First-principles data

With CHGNet 0.3.0 (machine-learned potential), we obtain for iron selenide (P6_3/mmc, #194) (uniaxially strained by +0.75% along [1-100]) an energy relative to the unstrained cell of 0.236 meV/atom and a uniaxial stress, positive in tension of 0.825 GPa.
With PBE0@PBE, we obtain for Hf2ZrSiO8 (I-4m2, #119) a computed smallest direct gap of 6.796 eV.